[ωB97M-V/SMD//B3LYP-D4 with no outer waters] aqueous conversion of [CrF2(OH)3(H2O)]²⁻ (octahedral, quartet) to [CrF2(OH)3]²⁻ (square pyramidal, quartet), water in the balanced reaction taken as liquid (remark: not checked against measurements): standard Gibbs energy change at 25 °C = 17.1 kJ/mol